{"compound": "rock-salt MgO", "system": "B_Mg, q = 0, S = 1/2, approximately C_3v symmetry", "method": "PBEsol on HSE06 geometries", "combined contribution of all boron atoms to the net spin magnetisation [electrons]": 0.55, "combined contribution of all magnesium atoms to the net spin magnetisation [electrons]": 0.13, "combined contribution of all oxygen atoms to the net spin magnetisation [electrons]": 0.32}
{"compound": "Si3Ge (P-4m2) containing 1.5×10²¹ Sb atoms/cm³ in place of 12.5% of the Ge atoms", "system": "ordered alloy, periodic dopants in charge state q = 0, undoped lattice parameters from r2SCAN, w/o SOC", "method": "DFT-r2SCAN", "remark": "not checked against measurements", "host-core-aligned shift of the valence band maximum (VBM) with doping [eV]": -0.082, "unfolded spectral weight of the valence band maximum [%]": 99, "VBM weight on Sb [%]": 5.7, "doping-induced conduction band edge shift (aligned at the host cores) [eV]": -0.206, "Bloch character retained by the conduction band edge [%]": 93, "percentage contribution of antimony to the conduction band minimum (CBM) [%]": 10}
{"compound": "0.25 ML O(fcc)/Ir(111)-(2×2)", "system": "C atom (bonded to 2 H, C and S) of intact adsorbed EtSH, coverage 0.98 × 10¹⁴ cm⁻²", "method": "r2SCAN ΔSCF on r2SCAN+rVV10 geometries", "remark": "not checked against measurements", "core-level C 1s binding-energy shift (relative to C bonded to 2 H, C and S in gaseous EtSH, after adding the adsorbate-free surface's work function) [eV]": -1.03, "initial-state part of the C 1s shift (relative to C bonded to 2 H, C and S in gaseous EtSH, after adding the adsorbate-free surface's work function) [eV]": 1.36, "final-state (screening) part of the C 1s shift (relative to C bonded to 2 H, C and S in gaseous EtSH, after adding the adsorbate-free surface's work function) [eV]": -2.39}
{"compound": "the gas-phase reaction InMe2(NiPr2) → InMe2(NHiPr) + propene", "method": "PBE0-D3(BJ)", "magnitude of the imaginary frequency at the transition state [cm^-1]": 966, "length of the C-H bond being cleaved at the first-order saddle point [Å]": 1.696, "length of the N-C bond being cleaved at the first-order saddle point [Å]": 1.562, "transition-state N-H bond length (bond being formed) [Å]": 1.143}
{"compound": "a-InGaZnO (In:Ga:Zn = 2:1:2)", "system": "In atom (bonded to 5 O; 3.69 Å from the defect) at interstitial H (charge +1; as a hydroxyl; nearest metals Ga at 2.3 Å, Ga at 2.5 Å, Zn at 2.7 Å, Ga at 3.3 Å and In at 3.3 Å)", "method": "HSE06 on r2SCAN geometries", "remark": "such values missed their lab check, which had only other elements; a learned potential made the glass; includes a lasting rearrangement of the glass; the sign means little, as η is near 1", "indium-115 quadrupolar coupling C_Q [MHz]": 248}
{"compound": "Rh_5/ZnO(10-10) (wurtzite, bare surface)", "system": "lowest-lying isomer found, unreacted with the support", "method": "r2SCAN+rVV10", "remark": "this method missed its lab check", "Eb/n relative to isolated adatoms (positive = attractive) [eV]": 1.45, "E_(N−1) + E1 − EN (adsorbed clusters and isolated adatom) [eV]": 2.15, "E/atom above the bulk metal [eV]": 2.00, "per-atom atomization energy of the supported cluster, to free atoms and the bare surface [eV]": 3.79}
{"compound": "gas-phase dissociative ionization e⁻ + InMe2(NH2) → InMe(NH2) + CH3⁺ + 2 e⁻", "method": "r2SCAN-D4//ωB97X-D3(BJ)", "remark": "not checked against measurements", "thermochemical threshold at 0 K [eV]": 12.59}
{"compound": "β-Si3N4(0001) (6.0 NH2/nm², 6.0 NH/nm²)", "system": "C atom (in C6H20N4Ta; bonded to 3 H and N; one of 6 alike) of the adsorbed product of the step N-Ta(NMe2)4* + NH3 → N-Ta(NH2)(NMe2)3* + HNMe2 (earlier: Ta(NMe2)5 binds at N-H and loses NMe2 as HNMe2), coverage 0.67 × 10¹⁴ cm⁻²", "method": "r2SCAN on r2SCAN+rVV10 geometries", "remark": "the product may have lower forms", "Bader charge on C in the ground state [e]": 0.40, "QTAIM charge of C in the presence of the core hole, including the hole's charge [e]": -0.74, "increase in the adsorbate's Bader electron population with the core hole (an overestimate of the charge transfer)": 0.12, "range of initial-state C 1s core-level shifts among like atoms (max − min) [eV]": 0.37}
{"compound": "AlCl3 adsorbate on a hydroxylated α-Al2O3(0001) surface with a bridging OH coverage of 15.3 per nm²", "system": "intact molecule, surface coverage 0.73 nm^-2", "method": "r2SCAN+rVV10", "surface deformation energy [eV]": 0.89, "energy cost of distorting the adsorbate from its free geometry to its adsorbed geometry [eV]": 0.96, "interaction energy of the deformed adsorbate and surface [eV]": -4.42, "non-local van der Waals contribution to the adsorption energy [eV]": -0.37, "ΔZPVE upon adsorption [eV]": 0.04, "highest harmonic wavenumber of the adsorbate [cm^-1]": 647}
{"compound": "freestanding 1T-SnS2 monolayer with one Hf adatom", "method": "r2SCAN+rVV10", "remark": "depends on the cell's size; the carrier is lower when delocalised; the same atoms are lower as another defect; such values missed their lab check", "E(0/−) - E_VBM [eV]": 2.24, "E_CBM - E(0/−) [eV]": -0.28, "vacuum-referenced (0/-1) charge transition level [eV]": -4.88}
{"compound": "gaseous HBr", "system": "name: hydrogen bromide", "method": "binary-encounter-Bethe (BEB) theory on Hartree-Fock orbitals with an ωB97M-V threshold", "remark": "not checked against measurements", "σ_max (total electron-impact ionization) [Å²]": 4.60, "position of the maximum in the electron ionisation cross-section [eV]": 62}
{"compound": "the gas-phase dissociation BMe2(SiCl3) → BMe(SiCl3) + CH3", "method": "ωB97M-V//ωB97X-D3(BJ)", "remark": "not checked against measurements", "D_0 [eV]": 4.42}